gas-phase reaction SeH(NEt2) → Se + HNEt2
functional: ωB97M(2)//PBE0-D3(BJ)
remark: not checked against measurements
reaction enthalpy at 298 K: 128.0 kJ/mol

initially clean rutile TiO2(110) with 0.9 O atoms per nm² each replaced by 2 F atoms, cell area 1.15 nm²
functional: r2SCAN+rVV10
remark: a rebuilt layer, which a real surface needn't reach; from a provisional projection; sensitive to the slab's thickness
mean ICOHP per F-Ti bond, added F with 2 Ti neighbors: -3.21 eV
⟨ICOBI⟩(F–Ti), added F, CN_Ti = 2: 0.38

CuMg4La (P-62m)
functional: r²SCAN
cell parameter a: 10.300 Å
cell parameter along the c axis: 4.556 Å

NH2⁺ + CH2 + 2e⁻ channel in electron ionization of gas-phase CH2NH2, parent molecule: aminomethyl radical
functional: r2SCAN-D4//ωB97X-D3(BJ)
remark: not checked against measurements
thermochemical threshold Eth(0 K): 15.23 eV

NbF5 (C2/m)
functional: RPBE//rev-vdW-DF2
remark: not checked against measurements; has imaginary modes
harmonic-phonon reaction enthalpy for formation from solid Nb and F2 gas (298 K, 1 bar): -3.002 eV/atom

AlPt (P2_13), free-standing (100) slab, 1.71 nm thick,, 14 layers of atoms, each face ending in aluminum and platinum, cut 0.92 Å above the Al/Pt layer beneath
functional: r²SCAN
remark: this method missed its lab check on elements' work functions
WF: 4.46 eV

orthorhombic calcium titanium oxide
functional: LDA
remark: the same calculation in r2SCAN+rVV10 missed its lab check; functionals disagree over twofold along one direction; the soft mode is very sensitive to the pseudopotentials; r2SCAN+rVV10 overestimates undoped CaTiO3's permittivity
εs (at 0 K): 194.0

mono-F-terminated Si(100)-(2×1) (one F bonded to each dimer atom), etch step (*Si)2(*SiF)Si• + ClF3(g) → (*Si)2(*SiF)SiF + ClF2(g) (the dangling bond taking F from ClF3), cell area 1.18 nm²
functional: r2SCAN+rVV10
remark: a structure isn't fully relaxed; other bonds change too
zero-point energy correction to the reaction energy, from separated reactants to separated products: -0.03 eV

an isolated pair of neutral Se and Lu atoms, lowest electronic state found, head-on collision, by centre-of-mass energy
functional: scalar-relativistic r2SCAN
remark: not checked against measurements
internuclear separation at closest approach for E = 1 eV: 1.824 Å
internuclear separation at closest approach for E = 3 eV: 1.764 Å
internuclear separation at closest approach for E = 10 eV: 1.624 Å
internuclear separation at closest approach for E = 30 eV: 1.416 Å
internuclear separation at closest approach for E = 100 eV: 1.141 Å
internuclear separation at closest approach for E = 300 eV: 0.901 Å

exit-channel complex of the gas-phase Al(C2H5)3 + Si2H6 → AlH(C2H5)2 + CH3CH2SiH2SiH3 ligand exchange, S = 0
functional: ωB97X-D3(BJ)
Si-C internuclear distance for the bond formed in going from reactants to products: 1.87 Å
silicon-carbon bond order from Mayer analysis for the bond that the reaction forms: 1.10

Rh(cyclo[CCHCHCHCH])(cod) adsorbed on Rh(211), cod: 1,5-cyclooctadiene
functional: r2SCAN+rVV10//rev-vdW-DF2
remark: the same calculation in rev-vdW-DF2 missed its lab check; the slab's lower magnetic state isn't used
E_form (ref. Rh(s), CH4(g), H2(g)): 11.31 eV

borophosphosilicate glass (Si28B6P4O75, B:P:Si = 3:2:14), one H2O molecule, site: bottleneck of one cell, ring atoms: 7 Si, 1 B, 3 P, 11 O, center to nearest atom of undisturbed glass: 2.12 Å, closest contact: H–O 1.80 Å
functional: rev-vdW-DF2 on r2SCAN+rVV10 geometries
remark: not checked against measurements; the glass is a bond-switching model
energy barrier for permeation from the gas phase to the highest saddle point on the most favourable path through the glass: 0.00 eV
diffusion barrier (highest point on the lowest-barrier path through the glass, relative to the lowest-energy site): 0.90 eV

CH3C(C)(CH2)NH2* → CH3C(CH2)NH2* + C* on Co(0001)
functional: r2SCAN+rVV10//rev-vdW-DF2
remark: not checked against measurements
reaction energy with each species adsorbed separately: 0.23 eV

amorphous Ga2O3, O atom (neighbours Ga at 1.83 Å (which has 4 O), Ga at 1.92 Å (5 O), Ga at 1.99 Å (3 O); 3.23 Å from the defect) at an O vacancy (charge 0; the missing O was bonded to 3 Ga; nearest metals Ga at 1.6 Å, Ga at 1.6 Å, Ga at 3.0 Å, Ga at 3.1 Å and Ga at 3.8 Å)
functional: r²SCAN
remark: not checked against measurements; a learned potential made the glass; with the core hole its sign may differ
O 1s XPS binding energy shift (initial-state approximation) referenced to the mean of all O sites in the defect-free film: 0.44 eV
O 1s BE shift (initial state only, same atom, defective minus pristine): -0.39 eV

the gas-phase reaction GeCl3(NEtMe) → GeCl3 + NEtMe
functional: a collision-limit estimate on r2SCAN-D4//PBE0-D3(BJ)
remark: not checked against measurements
log10 of an upper bound on the high-pressure rate constant in s⁻¹ at 200 °C: -9.5
log10 of an upper bound on the high-pressure rate constant in s⁻¹ at 300 °C: -4.4
log10 of an upper bound on the high-pressure rate constant in s⁻¹ at 400 °C: -0.8

gas-phase reaction MnBr(CO)5 → MnBr(CO)4 + CO
functional: PBE0-D3(BJ)
Mn-C bond distance to the departing ligand in the reactant complex: 1.856 Å
total Wiberg-Mayer bond index to the leaving ligand: 0.71
k_rel (relaxed force constant) of the bond undergoing dissociation: 227 N/m
Σq_Bader over the atoms of the leaving ligand, reactant state: -0.09 e
vertical bond dissociation energy, electronic energy only: 165 kJ/mol

calcium-doped HfO2, antipolar orthorhombic phase (Pbca), 3.12% of cation sites doped, 1.56% of oxygen sites vacant as compensation, polar-phase (111) in-plane lattice, ε∥ = 0%, this phase in its lowest-energy epitaxial orientation, single quasirandom Hf31CaO63 supercell
functional: r2SCAN+rVV10
V per cation: 33.20 Å3
in-plane film stress, averaged over the two in-plane directions (tensile > 0): 1.2 GPa

the gas-phase dissociative ionization e⁻ + AuCl3 → AuCl2⁺ + Cl + 2 e⁻
functional: r2SCAN-D4//ωB97X-D3(BJ)
remark: not checked against measurements; a ground state's spin is unsure
thermochemical threshold Eth(0 K): 11.77 eV

the asymmetric 45.0° tilt grain boundary about [110], (-2 2 7)/(-5 5 3) in CsCl-type NiAl
functional: r²SCAN
ΔV/A: 0.35 Å
closest Al-Al approach: 2.58 Å
shortest Al-Ni contact: 2.26 Å
closest Ni-Ni approach: 2.34 Å

vacuum-separated Hf0.5Zr0.5O2 (-111) slab containing 5 cation layers and constructed from the monoclinic structure (space group P21/c), Hf and Zr occupying alternate planes, O adatoms in a peroxide configuration, 1 per side per 44 Å² surface cell
functional: r2SCAN+rVV10
remark: not checked against measurements
bulk-referenced out-of-plane strain between cation planes 1 and 2 (labeled from the higher-vacuum-level side): 0.8 %
bulk-referenced out-of-plane strain between cation planes 2 and 3 (labeled from the higher-vacuum-level side): 0.1 %
bulk-referenced out-of-plane strain between cation planes 3 and 4 (labeled from the higher-vacuum-level side): 0.1 %
bulk-referenced out-of-plane strain between cation planes 4 and 5 (labeled from the higher-vacuum-level side): 0.7 %

β-silicon nitride, interstitial P
functional: HSE06
remark: a lower state may be missing; the host's gap may be too narrow; this method missed its lab check
(3-/-) transition level above the valence band: 4.22 eV
(3-/-) transition level below the conduction band: 1.55 eV

InP (F-43m), under a constant hydrostatic pressure of 8 GPa, in tension along [100], other stresses relaxed, stress and strain counted from the hydrostatic state
functional: r²SCAN
remark: past the first instability in r2SCAN
transverse strain ε⊥ orthogonal to [010] and the load under an applied tensile strain of 33.8%: -10.6 %
transverse strain ε⊥ orthogonal to [010] and the load under an applied tensile strain of 35%: -11.3 %

dried amorphous SiO2, with strained, exposed Si and 1.4 free OH per nm², surface O atom (bonded to Si, and to C of the adsorbate; 1.6 Å below the adsorbate-free surface's top heavy atom) beside reacted 3-hexyne (inserted into a surface Si-O bond), coverage 0.69 per nm²
functional: r2SCAN on r2SCAN+rVV10 geometries
remark: one small patch, and a learned potential made the glass; the surface is metastable, as it has a lower form; other products may be lower
ground-state partial charge on O from Bader analysis: -1.42 e
Bader charge of O with the core hole (hole charge included): -0.81 e

rutile TiO2 with 1 N for O and 1 F for O in 16 formula units, lowest arrangement found, stress-free, space group Fmm2, the ideal rutile cell's axes a ≤ b, single domain at 0 K and fixed strain
functional: LDA
remark: the same calculation in r2SCAN+rVV10 missed its lab check; functionals disagree over twofold along one direction; functionals disagree on how polar it is; the cell is polar, so this may be a frozen ferroelectric's response; undoped rutile TiO2 comes out much too soft
average static dielectric constant: 233
static dielectric tensor component εaa: 204
static dielectric constant along b: 204
static relative permittivity along the c axis: 291